Computed values

* tetragonal barium metatitanate (space group P4mm, no. 99), nickel substituting for barium (NiBa): DD-RSH-CAM (remark: the perfect host is probably unstable at 0 K; this method missed its lab check on levels) emission FWHM at room temperature for electron capture in charge state +1 0.80 eV